transition-state theory on HSE06-D3(BJ)//r2SCAN+rVV10 gives the reaction MoF6 → MoF5* + F* at a full inhibitor layer of acetic acid (bound by AcOH + NH2* → C2H3O2* + NH3; 4.3 per nm²) on amorphous Si3N4 with 4.3 NH2 and 4.3 NH per 100 Å² of surface (surface cell area 1.16 nm², p = 10 Pa) (remark: not checked against measurements; from a constrained structure, not a true saddle; its edge-sharing tetrahedra may be unusually reactive; its electronic state is in doubt; one patch of a glass that a learned potential made; the product can fall back, so it assumes a further step that takes 1 s; the slab has a lower form; with estimated vibrations) a log₁₀ of the net reaction rate per surface site (s⁻¹) at 250 °C, side reactions ignored of -4.9, a log₁₀ of the net reaction rate per surface site (s⁻¹) at 400 °C, side reactions ignored of -6.9 and a log₁₀ of the net reaction rate per surface site (s⁻¹) at 550 °C, side reactions ignored of -8.1.